We ran r2SCAN+rVV10 on the ligand transfer F* + Sn(acac)2 → acac* + SnF(acac), which hands acac to a top Ga atom (originally bonded to 3 F and 2 O) on β-Ga₂O₃(010) slab with a fluorinated surface holding 11.6 F per nm² (1.37 nm² surface cell) (remark: the surface is metastable, as it has a lower form) and found that its length of the newly formed O-Ga bond in the product is 1.87 Å.